Computed values

1. silicon monoselenide (SiSe) (Cmcm): r2SCAN+rVV10 calculated electronic band gap 0.00 eV
2. Mg1 Sb3 Sc3 Te1 (P4/mmm), H$_\text{i}$: r2SCAN meta-GGA net spin moment change of the simulation cell after inserting one hydrogen atom 0.00 μ_B